Computed values

Crystal & Case & Method & Remark & Result \\
\hline
unsupported (001) nanosheet comprising 6 cationic layers of orthorhombic Pca21-Hf₀.₅Zr₀.₅O₂ & polar axis c, Hf and Zr in alternate planes, at +3% biaxial strain, with 1 × (OH⁻ added on the positive face and H⁺ added on the negative face) per 28 Å² cell & one-shot HSE06 on r2SCAN+rVV10 orbitals and geometries & not checked against measurements; includes the effect of the field from its faces' net charge & excess energy per surface area (mean of both faces, relative to the equally strained crystal and free H2O at 0 K) 1.177 J/m²; energy relative to the bulk monoclinic (P21/c) phase without strain and free H2O at 0 K 489.1 meV per cation \\
unsupported (111) nanosheet comprising 2 cationic layers of orthorhombic Pca21-HfO₂ & c as the polar axis, unpassivated & r2SCAN on r2SCAN+rVV10 geometries & not checked against measurements; includes the effect of the field from its faces' net charge & surface excess energy per unit area relative to the parent crystal, averaged over both sides 1.363 J/m^2; energy difference E − Em (m: bulk monoclinic P21/c phase) 1016.8 meV per cation \\
unsupported (011) nanosheet comprising 8 cationic layers of orthorhombic Pca21-ZrO₂ & polar axis along c, 3 NH₃ adsorbed on each surface per 38 Å² cell & LDA on r2SCAN+rVV10 geometries & not checked against measurements; includes the effect of the field from its faces' net charge; it may have no barrier to the lower form; only metastable & slab energy in excess of the bulk crystal and free NH₃ at 0 K, divided by the total area of both surfaces 0.165 J/m^2; relative energy (references: bulk monoclinic P21/c and free NH₃, 0 K) 88.8 meV per cation \\